Computed values

Crystal; Space group; Case; Method; Remark; Result
barium hexafluorotitanate; No. 166; -; PET-MAD-S 1.6 (machine-learned potential); -; average volume per atom 14.3 Å³ per atom
NiGa7Co8; No. 227; pair in the far arrangement; DFT (r2SCAN); -; "DOS within ~0.4 eV of E_F 0.555 states/eV per atom; spin polarisation near the Fermi level 7.37 %; maximum local spin moment 1.014 μB"
AlCu3; No. 194; -; DFT (PBEsol); -; average volume per atom 12.1 Å³ per atom
Ga4CuAg; No. 123; -; hybrid DFT (HSE06); -; DOS within ~0.2 eV of E_F 0.245 states/eV per atom
Ga2Ni9Mo; No. 123; neutral Ga_Mo, vs. pure elements, 48 atoms/cell; hybrid DFT (HSE06); doubtful: it includes the strain energy of another functional's geometry; E_f -1.48 eV
NbMoCr4; F-43m; W substituting for Mo, 1 in 4; PET-OMat-S (machine-learned potential); -; substitutional energy -0.10 eV
ordered FrBr0.4I0.6; No. 12; -; DFT (PBEsol); without LO-TO splitting; highest-frequency Γ mode without LO–TO splitting 70 1/cm
ordered ZrSe0.5Te1.5; No. 6; ultrathin sheet, N = 2 layers; r2SCAN+D3(BJ); -; work function φ 5.00 eV
(110)-oriented InAuSb surface; No. 216; 9.4 Å thin film; WC; doubtful; DOS within ~0.2 eV of E_F 0.521 states/eV per atom
Pd6Ge2S; P-62m; (10-10) surface, 12.0 Å film; HSE12s; -; DOS within ~0.2 eV of E_F 0.343 states/eV per atom
TiSn2O4; No. 135; -; SCAN; doubtful: it includes the strain energy of another functional's geometry; formation energy from the elements -2.25 eV atom⁻¹
Fe3Ni5; Cmmm; Cu substituting for Fe (next to 4 Fe and 8 Ni), 1 in 12; PBEsol+DMFT; -; "long-time d-shell moment in the paramagnet (maximum over sites) 2.490 μB; largest instantaneous d-shell magnetic moment 2.720 μB"
AlCu4Au5; No. 123; Hg_Au (next to 2 Au and 8 Cu), 1-in-20 replacement; WC; -; DOS within ~0.4 eV of E_F 0.271 states/eV per atom
(100)-oriented PdK2Te2 surface; No. 71; 12.0 Å thin film; DFT (PBEsol); -; calculated bandgap 0.00 eV
Cu2SrB2O6; No. 140; Sc_Sr, 1-in-4 replacement; DFT (PBEsol); not the ground state; "calculated largest energy gap near the Fermi level 1.379 eV; calculated HOMO-LUMO gap 0.000 eV"
SnW4S10; No. 8; -; HISS; doubtful: the gap is so narrow that the bands may be inverted; direction-averaged hole mass m_h (harmonic mean) 1.948 m0